Calculated properties

SnGeTeSe (space group Pmc2₁); optB86b-vdW; formation energy from the elements -0.26 eV atom⁻¹
rubidium monouranate (space group I4/mmm); DFT (r2SCAN); formation energy from the elements -2.84 eV atom⁻¹ [experiment: formation enthalpy -2.8468 eV/atom (298.15 K, solution calorimetry)]
Mo₄W₅S₃₀ (space group P3); HSE06+D3; formation energy from the elements -0.60 eV atom⁻¹
AuNa₃Ge₅ (space group P-62m); r²SCAN+rVV10; formation energy from the elements -0.07 eV atom⁻¹